compound	symmetry	system	theory	remark	result	observed
CsRb2HfF7	P4/mbm, tetragonal	compare: mixture	LDA	-	V0 (LDA) 17.66 Å³/atom; LDA-calculated formation enthalpy ΔHf at 0 K -3.479 eV atom⁻¹	-
La6Al2CN	Fm-3m	-	r²SCAN	-	density 5.50 g cm⁻³; E_hull (compound itself excluded from the hull) 16 meV per atom; cohesive energy of the solid 4.90 eV atom⁻¹; D(EF) 0.49 per eV per atom	-
CoO(OH)	P212121, orthorhombic	-	r²SCAN	-	calculated min. direct gap 1.22 eV	-
MnAlF5	Cmcm	-	r²SCAN	-	density 3.49 g cm⁻³; E_hull (compound itself excluded from the hull) 15 meV per atom; cohesive energy of the solid 5.04 eV atom⁻¹	MnAlF5 (Ama2): density = 3.52 g/cm³ (pycnometry)
DyHO	Pnma, orthorhombic	-	r²SCAN	4f moments left out	net magnetization 0.00 Bohr magnetons per atom	-
Sc2VWC4	P-6m2	-	r²SCAN	-	density 7.13 g cm⁻³; E_hull (compound itself excluded from the hull) -32 meV per atom; cohesive energy of the solid 6.98 eV atom⁻¹; D(EF) 0.26 per eV per atom	-
ZrTi2Ru	P4/mmm, tetragonal	-	r²SCAN	-	calculated energy band gap 0.00 eV	-
Cs2GdYCl6	Fm-3m, cubic	-	r²SCAN	-	maximum local magnetic moment 7.29 μ_B; Js 0.00 T; unsigned degree of spin polarisation at EF 0.0 %; magnetic energy difference ΔE = E_other − EFM (lowest-energy other order) -26 meV per magnetic atom	-
TiTaCrB6	P-6m2, hexagonal	-	r²SCAN	-	K0 264 GPa	-
Pt5Bi4Te2	P-3m1	-	r²SCAN+rVV10	-	average volume per atom 23.3 Å³/atom	-
β-KTe	-	-	HSE06	-	calculated energy band gap 1.45 eV	-
Na2BiAsO6	R-3	-	HSE06	-	calculated energy band gap 1.57 eV	-
BeSiO3	Aem2	-	PBEsol, quasi-harmonic to first order	-	orientationally averaged linear TEC α at T = 300 K (GGA-PBEsol) 3.2 ppm/°C; mean linear CTE (300–1000 K, PBEsol) 5.6 ppm/°C; GGA-PBEsol mean Grüneisen coefficient at 300 K 0.34; a-axis thermal expansion coefficient at 300 K (PBEsol) 3.2 ppm/°C; CTE along b at 300 K (PBEsol) 0.1 ppm/°C; PBEsol linear thermal expansion coefficient along the c axis at 300 K 6.2 ppm/°C	-
Sr2CoH5	I4mm, tetragonal	-	PBE	-	density 3.82 g cm⁻³; E_hull (compound itself excluded from the hull) 21 meV per atom; cohesive energy of the solid 2.91 eV atom⁻¹	-
AcTh2PS4	P21/c	-	HSE06	-	calculated energy band gap 1.39 eV	-
Ta2V3Si	P63/mmc, hexagonal	-	r²SCAN	-	density 10.32 g cm⁻³; cohesive energy of the solid 6.14 eV atom⁻¹; D(EF) 0.90 per eV per atom	-
ScCrO3	R3c, rhombohedral	-	r²SCAN	-	ΔEf -3.11 eV atom⁻¹	-
ordered RbTa0.5Nb0.5O3	P4mm, tetragonal	-	r²SCAN	-	K0 64 GPa	-
Ti6Si2B	P-62m	-	r²SCAN	-	K0 158 GPa	-
TlYSe2	P63/mmc	-	r²SCAN+rVV10	-	ΔEf -1.60 eV atom⁻¹	-
B19 WIr	Pmma, orthorhombic	-	PBE	-	ΔEf -0.30 eV atom⁻¹	-
BaSmCuSe3	Cmcm, orthorhombic	-	PBE	-	density 6.03 g cm⁻³; E_hull (compound itself excluded from the hull) -59 meV per atom	-
Bi2O2(SeO3)	Cc, monoclinic	-	r²SCAN	-	ΔEf -1.17 eV atom⁻¹	Bi2O2(SeO3) (Aem2): formation enthalpy = -902.5 kJ/mol (298.15 K, determinations scatter widely, none recommended, solution calorimetry)
NaHF2	R-3m, rhombohedral	-	HSE06	-	calculated energy band gap 9.22 eV	-